Computed values

ordered In0.8Al0.1Ga0.1Sb (space group Cm); DFT-PBE; formation energy per atom: -0.1 eV atom⁻¹
Ba2Mg3HfZrCo2 (space group Pm); DFT-r2SCAN (remark: doubtful: it includes the strain energy of another functional's geometry); formation energy per atom: 0.2 eV atom⁻¹
Sb2SeTe2 (space group R3m); PBE+D4 (remark: doubtful: it includes the strain energy of another functional's geometry); formation energy per atom: -0.2 eV atom⁻¹
Sn2ZrTiO6 (space group R3m); MACE-MPA-0 (machine-learned potential); formation energy per atom: -2.5 eV atom⁻¹
BiSb3Se6, 2D sheet; DFT (LDA) (remark: doubtful: it includes the strain energy of another functional's geometry); formation energy per atom: -0.2 eV atom⁻¹
Al6P2Sb3As (space group Cm); DFT-PBE; formation energy per atom: -0.3 eV atom⁻¹
LaB6 (lanthanum hexaboride) (space group Pm-3m); DFT-r2SCAN; formation energy per atom: -0.6 eV atom⁻¹; vs expt.: formation enthalpy -400.4 kJ/mol (298 K, solution calorimetry in Pt)
TiW2 (space group Fmmm); DFT-PBEsol; formation energy per atom: 0.0 eV atom⁻¹
Ta2VC3 (space group Immm); DFT-PBE; formation energy per atom: -0.6 eV atom⁻¹
LiNbO3-type lithium osmate; DFT-PBEsol; formation energy per atom: -1.4 eV atom⁻¹
wulfenite (lead(II) molybdate) (space group I41/a); DFT-PBE (remark: doubtful: it includes the strain energy of another functional's geometry); formation energy per atom: -1.8 eV atom⁻¹; vs expt.: formation enthalpy -1051.9 kJ/mol (wulfenite, 298.15 K)
orthorhombic palladium disulfide (space group Pbca); MACE-MPA-0 (machine-learned potential) (remark: doubtful: it includes the strain energy of another functional's geometry); formation energy per atom: -0.2 eV atom⁻¹; vs expt.: formation enthalpy -18.7 kcal/mol (298 K)
Ti2AgCu (space group P4mm); DFT-PBE (remark: doubtful: it includes the strain energy of another functional's geometry); formation energy per atom: -0.1 eV atom⁻¹
SnMoS4 (space group Cm), 2D sheet, 1 layer; DFT (LDA) (remark: doubtful: it includes the strain energy of another functional's geometry); formation energy per atom: -0.4 eV atom⁻¹
HfPtSe3Te (space group Pm), 2D sheet, 1 layer; r2SCAN+D3(BJ); formation energy per atom: -0.7 eV atom⁻¹
Ti2VC2N (space group I4mm); DFT-PBEsol; formation energy per atom: -1.1 eV atom⁻¹
Li2Ag2SO (space group Immm); DFT-r2SCAN; formation energy per atom: -0.9 eV atom⁻¹
SnGe3AsS2Cl (space group Pm); rev-vdW-DF2; formation energy per atom: -0.3 eV atom⁻¹
Ta2Nb3N5 (space group C2); DFT-PBE; formation energy per atom: -1.2 eV atom⁻¹
Mg3ZnS2O2 (space group Cmmm); SevenNet-0 (machine-learned potential); formation energy per atom: -1.5 eV atom⁻¹
PbSnGeTe4 (space group R3m), 2D sheet, 1 layer; rev-vdW-DF2; formation energy per atom: -0.1 eV atom⁻¹
Hf2ZrSTe4Se (space group Cm); rev-vdW-DF2; formation energy per atom: -1.1 eV atom⁻¹
Ti3Hf2C2N3 (space group R3m); DFT-PBEsol; formation energy per atom: -1.5 eV atom⁻¹
Hf2PbSi3N8 (space group C2); DFT-PBE (remark: doubtful: it includes the strain energy of another functional's geometry); formation energy per atom: -0.8 eV atom⁻¹
HfNiSi (space group F-43m); DFT-PBEsol; formation energy per atom: -0.8 eV atom⁻¹
Zn2AsBr (space group R3m); DFT (LDA); formation energy per atom: -0.4 eV atom⁻¹
WSeTe (space group P63mc); rVV10; formation energy per atom: -0.2 eV atom⁻¹
ordered Cd0.5Hg0.5S0.5Te0.5 (space group Pmm2); DFT-PBEsol; formation energy per atom: -0.3 eV atom⁻¹
HfSTe (space group P3m1); PET-OMAD-S (machine-learned potential) (remark: doubtful: it includes the strain energy of another functional's geometry); formation energy per atom: -1.2 eV atom⁻¹
Mg6SnZnO8 (space group C2/m); DFT (LDA) (remark: doubtful: it includes the strain energy of another functional's geometry); formation energy per atom: -2.5 eV atom⁻¹
cuprostibite (dicopper antimonide); DFT-PBE; formation energy per atom: 0.0 eV atom⁻¹; vs expt.: formation enthalpy -2.75 kcal/mol
Ta2NbMoC3 (space group Pm); DFT-PBEsol; formation energy per atom: -0.5 eV atom⁻¹